rev-vdW-DF2 with HSE06 band edges gives bromine at the nitrogen position (BrN) in boron nitride (#216) (chemical potentials referenced to the elemental phases) (remark: not converged with the cell's size; an unsure finite-size correction; not checked against measurements) a formation energy with the Fermi level at midgap of 12.47 eV and a favored charge state for the Fermi level at the gap center of 2 e.
r2SCAN on HSE06 geometries predicts that Co on Si's site in Si2N2O (Cmc21) (charge 0, spin 5/2, about C1 symmetry, nucleus: Si with 1 O at 1.62 Å and 3 N at 1.71 to 1.73 Å, 3.06 Å from the atom with the most spin) has a Voronoi spin population of the atom of 0.016 electrons.
r²SCAN gives a Zn atom (bonded to 4 O; 3.44 Å from the defect) at interstitial H (charge -1; as a hydroxyl; nearest metals Ga at 2.4 Å, Ga at 2.5 Å, Ga at 2.5 Å, Ga at 2.7 Å and Ga at 2.9 Å) in amorphous gallium zinc oxide with an atomic Ga:Zn ratio of 5:1 (remark: not checked against measurements; a learned potential made the glass; metals trap two of the electrons; includes a lasting rearrangement of the glass; without the cell's charged background, about 0.2 eV higher per unit of positive charge; with the core hole its sign may differ) an initial-state Zn 1s binding energy relative to the average for zinc in the defect-free film of 0.24 eV and a ΔE$_B$(Zn 1s, initial state) with respect to the same site in the defect-free cell of 0.04 eV.
ωB97M-V/SMD//B3LYP-D4 predicts that the third intermediate in the aqueous cleavage of the Si-Si bond of SiH3-SiH3 (a cluster model of silicon) by F⁻ (1 further explicit water, etchant at 1 mol/L, associative path; at this point: with the bond broken and a new group on the center) has an IAO partial charge of the central Si of 1.06 e and a net atomic charge of the leaving Si from IAO population analysis of -0.27 e.
rev-vdW-DF2//r2SCAN+rVV10 gives initially bare tetragonal SrTiO3(001), SrO-ended, after replacing 0.8 O per nm² by S (cell area 1.21 nm²) a shift of the vacuum level from the unmodified surface, relative to the potential deep in the slab of 0.68 eV.
LDA + Kubo-Greenwood on PBEsol geometries gives a random distribution of Ar on the Ru sublattice of elemental ruthenium (#194) (concentration of 3.1 per 100 host sites, no thermal vibrations, isotropic average) an electrical resistivity in the T → 0 limit of 32.3 μΩ-cm and a residual resistivity per unit defect concentration of 10 μΩ cm per % of sites.
DD-PBE0 on HSE06 geometries gives platinum at the hafnium position (PtHf) in hafnium zirconate (#7) (polar orthorhombic phase, Hf and Zr in alternate (001) planes, charge -3, spin 1/2, about C1 symmetry, nucleus: Zr with 7 O at 2.02 to 2.33 Å and 1 Pt at 2.77 Å, 2.77 Å from the atom with the most spin) (remark: this charge is never the stable one) a Voronoi spin population of the atom of 0.010 electrons.
r2SCAN-D4//rev-vdW-DF2 predicts that solid La2(C4H14NSi2)6 (C4H14NSi2 has SMILES C[SiH](C)[N-][SiH](C)C) (P-1 phase, molecular solid, 2 formula units in each primitive cell) (remark: the same calculation in rev-vdW-DF2 missed its lab check on differences between like compounds; melting and decomposition are ignored; this method overstates metal-organics' vapor pressures, on average over tenfold) has a log₁₀[p$_{vap}$(25 °C)/Pa] of -3.7, a log₁₀[p$_{vap}$(100 °C)/Pa] of 1.7, a log₁₀[p$_{vap}$(150 °C)/Pa] of 4.2 and a log₁₀[p$_{vap}$(200 °C)/Pa] of 6.1.
r2SCAN+rVV10//rev-vdW-DF2 gives the reaction Al(CH3)3* → Al(CH3)2* + CH3* on Al-terminated Al3Ti(110) precovered with 3.6 CH3CH(CH3)O per nm² (1.4 nm² cell) (remark: the same calculation in rev-vdW-DF2 missed its lab check on clean surfaces' barriers; the layer rearranges into a higher form than its reference, and a lower one may exist; an adsorbed state may be short-lived; the saddle has no imaginary mode on a rigid slab) a reverse activation barrier from the separately adsorbed products of 1.09 eV.
HSE06 on r2SCAN geometries gives substitutional Ag on the Ge site at the Lomer dislocation core in germanium (#227) (Burgers vector 1/2⟨110⟩, line along ⟨110⟩, glide plane (001), core structure: 5/7 ring, one defect per 16.1 Å of line) (remark: not checked against measurements; an electronic state is unsure; the crystal between the cell's cores is strongly sheared) a stable q (core site, E$_F$ 12% of the way from VBM to CBM) of -1 e, an equilibrium charge state q in the bulk for E$_F$ = E$_{VBM}$ + 12% of E$_g$ of 1 e, a Fermi level above the bulk VBM at which the defect in the bulk changes between charge states +1 and 0 of 0.10 eV, a Fermi level above the bulk VBM at which the defect in the bulk changes between charge states 0 and -1 of 0.21 eV, a Fermi level above the bulk VBM at which the defect in the bulk changes between charge states -1 and -2 of 0.53 eV and a Fermi level above the bulk VBM at which the defect in the bulk changes between charge states -2 and -3 of 0.71 eV.
r2SCAN+rVV10 gives the etch step *Zn + *SH + HF(g) + HF(g) → *Zn-F + HF(g) + H2S(g) (HF turning SH into H2S, with a second HF as the proton's relay) on ZB ZnS(110) with H$_2$S at one per top Zn site, one in three dissociated to SH and H (cell area 1.22 nm²) (remark: the reference surface relaxed to a lower form; the saddle covers only part of the step) a difference in zero-point energy between the transition state and the adsorbed state (TS minus adsorbed) of -0.08 eV and a zero-point vibrational energy correction to the TS energy, with separated reactants as the zero of energy of 0.05 eV.
r2SCAN+rVV10 predicts that TiO$_2$:Gd,H (rutile, 1 Gd_Ti + 1 H_i in 16 f.u.) (relaxed to zero stress, lowest-energy configuration sampled, SG P1) (remark: not checked against measurements; the rutile cell can't hold a distortion that may lower it) has an effective coordination number (ECoN) of Gd of 6, a maximum Gd displacement from the ideal position of 0.27 Å, a maximum O displacement from the ideal position of 0.42 Å, a mean distance between hydrogen and its coordinating neighbours of 0.982 Å, a smallest nearest-neighbor distance around H of 0.982 Å and an effective coordination number (ECoN) of H of 1.
r2SCAN+rVV10 gives Sn-doped wurtzite ZnO with Sn on 4.17% of cation sites and charge-compensating vacancies on 4.17% of cation sites (zero external stress, random alloy modelled by one Zn$_{44}$Sn$_2$O$_{48}$ SQS) a mean Bader net atomic charge on oxygen of -1.28 e.
HSE06 on r2SCAN geometries predicts that an O atom (bonded to 4 Zn; 3.90 Å from the defect) at interstitial H (charge -1; as H on metal; nearest metals Zn at 1.6 Å, Zn at 1.7 Å, Zn at 3.1 Å, Zn at 3.5 Å and Ga at 3.5 Å) in amorphous gallium zinc oxide with an atomic Ga:Zn ratio of 1:5 (remark: such values missed their lab check; a learned potential made the glass; usually not the lowest form at this charge; includes a lasting rearrangement of the glass) has a C_Q(¹⁷O) of -2.08 MHz.
r²SCAN gives vacancy-mediated migration of iron in divanadium nitride (#162) (substitutional on the V site, paired with a V vacancy, chemical potentials limited by the elemental phases or spontaneous vacancy formation, competing compounds neglected) (remark: this method missed its lab check; diffusion in real samples may be far faster) an E$_a$ for diffusion, equilibrium c$_v$, V-rich of 5.05 eV and an E$_a$ for diffusion, equilibrium c$_v$, N-rich of 3.41 eV.
r2SCAN on r2SCAN+rVV10 geometries predicts that a Cl atom (bonded to P; one of 3 alike) of intact adsorbed PCl3 on CoSi$_2$(111) (bare, Si-Co-Si termination) (adsorbed at an areal density of 0.91/nm²) (remark: at best metastable, as a reacted form is lower) has a Bader charge on Cl in the ground state of -0.54 e, a Bader charge on Cl in the core-hole state, including the charge of the hole of 0.02 e and a Bader electron gain ΔN of the adsorbate in response to core ionization (overestimates the transferred charge) of 0.67.